bare Ni(111), ordered monolayer of the alkyne C20H38 (R-C≡CH → RCC* + ½ H2, R = octadecyl), 5.5 molecules per nm², 2 per cell
functional: BEEF-vdW on rev-vdW-DF2 geometries
remark: not checked against measurements; uncertain by about 0.2 μB
ΔM_spin of the FM slab upon adsorption: -1.0 μB per molecule